According to DFT-r2SCAN, HfFeIn5 (P4/mmm, #123) has an ωp of 3.56 eV, an rms band velocity at the Fermi level of 5.17 ×10⁵ m/s, an electrical resistivity times electron MFP of 21.3 ×10⁻¹⁶ Ω m², a lowest Drude plasma frequency of 3.40 eV, an ωp,max of 3.85 eV and a ρλ product along the best axis of 17.9 ×10⁻¹⁶ Ω m².
According to r²SCAN+U+rVV10, Tl2MgMnCl6 (P21/c, #14) has a Mn-projected spin moment magnitude from a calculation with spin-orbit coupling of 4.48 μ_B.
At the DFT-r2SCAN level, MgHgPtO4 (Imma, #74) shows an average Bader volume of Mg of 4.6 Å3, an average Bader volume of Hg of 20.4 Å3, an average Bader volume of Pt of 13.2 Å3 and an average Bader volume of O of 12.3 Å3.
At the r²SCAN+rVV10 level, C12H14N2OS (P-1, #2) shows a second-order elastic constant C44 of 7.6 GPa, a second-order elastic constant C55 of 4.7 GPa, a second-order elastic constant C66 of 6.0 GPa, a second-order elastic constant C14 of -0.5 GPa, a second-order elastic constant C15 of 0.5 GPa and a second-order elastic constant C16 of -0.2 GPa.
According to DFT-r2SCAN, Ca2In3Sn (Pmm2, #25) has a Re εr at 633 nm wavelength of -13 and an Im(ε) at 633 nm of 16.
At the DFT-r2SCAN level, Ba2Ag3Zn4Ga (P-4m2, #115) shows a Re εr at 633 nm wavelength of -15 and an Im(ε) at 633 nm of 16.
According to DFT-HSE06, RbNa2In3Br6 (C2/m, #12) has a calculated electronic band gap of 3.17 eV.
According to r²SCAN with spin–orbit coupling, Al7Te10 (R32, #155) has a spin splitting of the valence band of 39 meV and a conduction band spin-splitting energy of 33 meV.
At the r²SCAN+rVV10 level, AcPdScTe3 (P21/m, #11) shows an average Bader volume of Pd of 20.8 Å3, an average Bader volume of Sc of 11.7 Å3, an average Bader volume of Ac of 26.1 Å3 and an average Bader volume of Te of 36.9 Å3.
According to DFT-r2SCAN, Ir2VGa (I4/mmm, #139) has a bare Drude plasma energy of 3.77 eV, a minimum unscreened plasma energy over polarizations of 2.65 eV, a lowest plasmon energy ħω_pl of 14.30 eV, an opaque-surface solar absorptance α_sol of 43 %, a T_lum (film thickness 10 nm) of 13 % and a hyperbolic bandwidth of 0.00 eV.
At the r²SCAN+rVV10 level, K2USn2S6 (C2/m, #12) shows an average net Bader charge per K atom of 0.82 e, an average net Bader charge per U atom of 2.15 e, an average net Bader charge per Sn atom of 1.15 e and an average net Bader charge per S atom of -1.02 e.
According to DFT-r2SCAN, SrAg2ZnGa (Imm2, #44) has an average net Bader charge per Sr atom of 1.42 e, an average net Bader charge per Ag atom of -0.52 e, an average net Bader charge per Zn atom of -0.19 e and an average net Bader charge per Ga atom of -0.20 e.
According to DFT-r2SCAN, Fe2Ni8Rh (C2/m, #12) has an electric field gradient Vzz at Fe of 0.89 ×10²¹ V/m², a ηQ(Fe) of 0.88, an electric field gradient Vzz at Rh of -1.01 ×10²¹ V/m² and a ηQ(Rh) of 0.37.
According to DFT-r2SCAN, Mn3GeC (I4/mcm, #140) has a Mn 3d orbital occupancy per atom of 5.7, a manganese 3d band centre (filled states only, Fermi level at zero) of -2.60 eV, a Ge 4s orbital occupancy per atom of 1.5, a germanium 4s band centre (filled states only, Fermi level at zero) of -9.59 eV, a Ge 4p orbital occupancy per atom of 3.2 and a germanium 4p band centre (filled states only, Fermi level at zero) of -3.82 eV.
At the DFT-r2SCAN level, VGe (Cmcm) shows a V/N of 14.8 Å3/atom.
According to DFT-r2SCAN, KSnO(PO4) (Pna21) has a c-axis hole mass mh,c of 1.6 m0, a mh* along b of 9.8 m0 and an effective hole mass parallel to a of 45 m0.